Task: estimate the GGA-PBE result for tetragonal Fe2As (P4/nmm).
Answer: net magnetization 1.10 Bohr magnetons per atom

Q: What does r²SCAN+rVV10 give for rhombohedral BVGe₂ (R3m) (remark: not the ground state)?
A: The net magnetization is 0.92 Bohr magnetons per atom.

Q: What does AM05 give for hexagonal YMn₃Ta₃Ge₆ (yttrium manganese tantalum germanide) (P6mm)?
A: The net magnetization is 0.47 Bohr magnetons per atom.

Task: estimate the r²SCAN result for monoclinic K₃SbFe₂O₆ (C2/m).
Answer: net magnetization 0.00 Bohr magnetons per atom

Q: What does r²SCAN give for trigonal Cs₂HfVBr₆ (cesium hafnium vanadium bromide) (P3̄m1)?
A: The net magnetization is 0.10 Bohr magnetons per atom.

Q: What does DFT-LDA give for Cs2CuF4 (I4/mmm) (at 2 GPa) (remark: doubtful: the run may have ended in a false, metastable or unconverged electronic or spin state)?
A: The net magnetization is 0.00 Bohr magnetons per atom.

Task: estimate the GGA-PBE result for cubic Zr₃VN₄ (zirconium vanadium nitride) (Pm3̄m) ((001) in-plane biaxial strain of +0.5%).
Answer: net magnetization 0.00 Bohr magnetons per atom

Q: What does r²SCAN+rVV10 give for trigonal VSnSe₄ (vanadium tin selenide) (P3̄m1) ((0001) in-plane biaxial strain of -3.6%)?
A: The net magnetization is 0.18 Bohr magnetons per atom.

Q: What does PBE+U give for CdMnTe2 (Cm) (-1.5% uniaxial strain along [100])?
A: The net magnetization is 0.00 Bohr magnetons per atom.

Q: What does MS2 give for trigonal ordered ReS₀.₂₅Te₁.₇₅ (P3m1) (remark: doubtful)?
A: The net magnetization is 0.19 Bohr magnetons per atom.

Task: estimate the GGA-PBE result for trigonal Co-Cu compound Co₅Cu (P3̄m1) (under biaxial strain of +1.6% in the (0001) plane, other dimensions fixed).
Answer: net magnetization 1.38 Bohr magnetons per atom

Q: What does r²SCAN give for trigonal NbVS₃Te (P3m1)?
A: The net magnetization is 0.05 Bohr magnetons per atom.

Q: What does r²SCAN give for YVF7 (P21/m)?
A: The net magnetization is 0.11 Bohr magnetons per atom.

Q: What does GGA-PBE give for MnFeCo2Ni4 (C2/m)?
A: The net magnetization is 1.32 Bohr magnetons per atom.

Q: What does rev-vdW-DF2 give for orthorhombic FeTe (iron telluride) (Cmme) ((001) in-plane biaxial strain of -1.2%)?
A: The net magnetization is 0.00 Bohr magnetons per atom.

Task: estimate the WC result for cubic La₂CoSnO₆ (lanthanum cobalt tin oxide) (Fm3̄m) (10 GPa).
Answer: net magnetization 0.00 Bohr magnetons per atom

Q: What does r²SCAN+rVV10 give for cubic Co (Fm3̄m)?
A: The net magnetization is 1.82 Bohr magnetons per atom.
When it is measured, the saturation moment per atom is 1.7 μB (fcc, approximate value).

Task: estimate the GGA-PBE result for rhombohedral Fe-Pt-Ni compound Fe₃PtNi₃ (R3m) ((0001) in-plane biaxial strain of -2.4%).
Answer: net magnetization 1.44 Bohr magnetons per atom

Task: estimate the r²SCAN result for hexagonal Co₂In₂O₅ (cobalt indium oxide) (P6₃/mmc).
Answer: net magnetization 0.00 Bohr magnetons per atom

Q: What does GGA-PBE give for hexagonal Y-Fe compound YFe₅ (P6/mmm) ((0001) in-plane biaxial strain of -3%)?
A: The net magnetization is 1.39 Bohr magnetons per atom.

Task: estimate the PBE+U result for Rb3Co2F7 (Fmm2).
Answer: net magnetization 0.50 Bohr magnetons per atom

Q: What does GGA-PBEsol give for tetragonal Zr-V-Al compound ZrVAl₆ (P4/mmm) (shear strain of +1.5% between the [110] and [001] directions)?
A: The net magnetization is 0.20 Bohr magnetons per atom.

Q: What does DFT-LDA give for orthorhombic Hf₂VTiN₄ (hafnium vanadium titanium nitride) (Cmmm) (fixed Hf₂ZrTiN₄ cell)?
A: The net magnetization is 0.13 Bohr magnetons per atom.

Q: What does r²SCAN give for MnCo7 (Cmm2) (+2% uniaxial strain along [100])?
A: The net magnetization is 1.96 Bohr magnetons per atom.